{"formula": "Co3MnTi4", "sg": "No. 229", "xc": "r²SCAN", "shear modulus [GPa]": 92, "elastic modulus (E) [GPa]": 231}